Computed values

With GGA-PBEsol, we obtain for a (101) slab of Pd1 Rh4 Ta5 (space group P4/mmm) (5.6 Å thick) a γ_surf of 2.88 J m⁻².

With r²SCAN, we obtain for the (100) surface of KAgSe (space group P4/nmm) (4.4 Å film) a γ_surf of 0.36 J m⁻².

Calculations on a (11-20) thin film of Al1 H1 Si1 Sr1 (≈8 Å thick, H → F substitution at the outermost H sites) with HSE yield an ionization energy of 4.33 eV.

With HSEsol, we obtain for a (10-10) thin film of Ir3 Mg2 Sb1 (≈8-Å-thick layer with the outermost Mg substituted by Cd, indices in the ordered crystal's lattice basis) a theoretical VBM–CBM gap of 0.00 eV.

With r²SCAN, we obtain for michenerite (PdBiTe) a mean density of states in a window of roughly ±0.4 eV centred on E_F of 0.424 states/eV per atom.

Calculations on Rh2 Sr1 (space group P6_3/mmc) with LAK yield a mean density of states in a window of roughly ±0.4 eV centred on E_F of 0.874 states/eV per atom.

With EAM (force field), we obtain for PtAg5 (space group P-62m) a bulk modulus B_0 of 121 GPa.

With GGA-PBEsol, we obtain for Au substituting for Zn (site 1 of 4) in Hg2Zn4SeTe5 (space group P3m1) (1 in 12) an energy of substitution of 1.16 eV.

With PET-OMAD-S (machine-learned potential), we obtain for a (110) slab of Al2 As1 Bi1 (space group I-42d) (6.4 Å thick) a γ_surf of 0.58 J m⁻².

With HSE, we obtain for Zr_Ga (4-fold site) in beta-Ga2O3 (1 out of 12) (remark: doubtful: it includes the strain energy of another functional's geometry) an energy of substitution of -1.13 eV.

With GGA-PBEsol, we obtain for ordered Zr0.6Ti0.4N (space group Immm) a formation energy from the elements of -1.88 eV atom⁻¹.

With r²SCAN, we obtain for a (100) slab of Ba1 Ir2 Sn2 (space group I4/mmm) (4.4 Å thick) a WF of 3.76 eV.

Calculations on Ga1 Pd2 Sb1 Ti2 (space group I-42d) with SevenNet-0 (machine-learned potential) yield a lowest zone-center optical phonon frequency (negative if imaginary) of 59.51 cm⁻¹.

Calculations on Ag6 Ga1 Sn1 (space group P4/mmm) with HSE (remark: doubtful) yield a mean density of states in a window of roughly ±0.4 eV centred on E_F of 0.239 states/eV per atom.

Calculations on Mo1 N6 Nb2 Zr3 (space group P-6m2) with GGA-PBEsol yield a bulk modulus B_0 of 301 GPa.

With GGA-PBEsol, we obtain for a neutral Mg vacancy (site 2 of 5) in CaMg14Zr (space group P4/mmm) (32-atom cell) a mean density of states in a window of roughly ±0.4 eV centred on E_F of 0.612 states/eV per atom.

Calculations on Au substituting for Zn (10-fold site) in ZrCu2Zn10 (space group P-1) (1 in 20) with GGA-PBEsol yield a mean density of states in a window of roughly ±0.4 eV centred on E_F of 0.314 states/eV per atom.

Calculations on Al_Ge (next to 5 Ge, 2 Mo and 3 Ti) in Ge6 Mo2 Ti1 (space group C222) (1 out of 24) with GGA-PBEsol yield an energy of substitution of -0.31 eV.

Calculations on Ir3Co (space group Pmmm) with r2SCAN+rVV10 yield a mean density of states in a window of roughly ±0.4 eV centred on E_F of 0.963 states/eV per atom, a spin polarisation in the vicinity of the Fermi level of -10.37 % and a maximum site-projected spin moment of 1.860 μB.

With r²SCAN, we obtain for Cd4 Hg1 Te6 Zn1 (space group P1) a volume per atom of 34.1 Å³/atom.

Calculations on a (100) thin film of Al1 Au2 Ca2 (≈15-Å-thick layer with the outermost Au substituted by Hg, indices in the ordered crystal's lattice basis) with GGA-PBEsol yield a WF of 2.85 eV.

With GGA-PBEsol, we obtain for a (110) slab of S4 Ti5 (space group I4/m) (6.6 Å thick) a theoretical VBM–CBM gap of 0.00 eV.

Calculations on La1 O1 Sn1 (space group P4/nmm) with r²SCAN yield an a of 4.086 Å, a length of lattice vector c of 8.429 Å, a crystal density of 6.458 g/cc, a ⟨d_NN⟩ of 2.625 Å and a mean nearest-neighbour (NN) distance of tin for a coordination number of 4 of 3.127 Å.

With GGA-PBEsol, we obtain for Pd2Cu2In (space group C2/m) a theoretical VBM–CBM gap of 0.00 eV.